DFT results

At the r2SCAN+rVV10 level, the (103) surface plane of In$_2$MgTe$_4$ in I$\bar{4}$, tetragonal shows a specific surface energy of 0.5 J m-2.